Calculated properties

With r2SCAN meta-GGA, we obtain for Bi replacing Sb (next to 2 Mo, 3 Sb and 1 V) in VMoSb$_4$ in Cm (1 in 24) a D(E) averaged from about 0.4 eV below to about 0.4 eV above E$_F$ of 0.491 states/eV per atom.

With DFT (PBEsol), we obtain for the (10-10) surface of Pt2NiAl4 in R-3m (4.8 Å film) a γ$_{surf}$ of 1.8 J/m2.